Pd₇Tl in Fm3̄m, No. 225 was studied in PBEsol, where its lowest optical phonon at the zone centre (negative if imaginary) equals 82.15 cm⁻¹.